r2SCAN gives interstitial H (charge 0; as H on metal; nearest metals Zn at 1.8 Å, Zn at 2.4 Å, Ga at 2.4 Å, In at 2.5 Å and In at 2.9 Å) in amorphous InGaZnO4 (remark: not checked against measurements; a learned potential made the glass; this form is never the stable one in HSE06) a standard deviation of the full EPR spectrum due to In, Ga and H hyperfine splittings of 19.8 mT, a square root of the second central moment of the full EPR spectrum due to In, Ga and H hyperfine interactions without the nucleus contributing most of 10.8 mT and an effective fraction of the ~170-atom cell over which the spin is delocalised (participation ratio) of 0.039.

LAK on r²SCAN geometries gives an O vacancy (charge +1; the missing O was bonded to 3 Ga; nearest metals Ga at 1.5 Å, Ga at 1.9 Å, Ga at 2.1 Å, Ga at 3.2 Å and Ga at 3.5 Å) in amorphous In-Ga mixed oxide with a molar In-to-Ga ratio of 1:5 (remark: not checked against measurements; a learned potential made the glass; this form is never the stable one in HSE06) a standard deviation of the full EPR spectrum due to In, Ga and H hyperfine splittings of 92.0 mT, a square root of the second central moment of the full EPR spectrum due to In, Ga and H hyperfine interactions without the nucleus contributing most of 13.8 mT and an effective fraction of the ~180-atom cell over which the spin is delocalised (participation ratio) of 0.034.

r2SCAN predicts that an O vacancy holding one H (charge 0; as H on metal; the missing O was bonded to 3 Ga; nearest metals Ga at 1.8 Å, Ga at 1.9 Å, Ga at 2.3 Å, Zn at 3.1 Å and Zn at 3.2 Å) in amorphous Ga-Zn mixed oxide with a molar Ga-to-Zn ratio of 1:1 (remark: not checked against measurements; a learned potential made the glass; this form is never the stable one in HSE06) has a standard deviation of the full EPR spectrum due to In, Ga and H hyperfine splittings of 69.2 mT, a square root of the second central moment of the full EPR spectrum due to In, Ga and H hyperfine interactions without the nucleus contributing most of 26.8 mT and an effective fraction of the ~160-atom cell over which the spin is delocalised (participation ratio) of 0.043.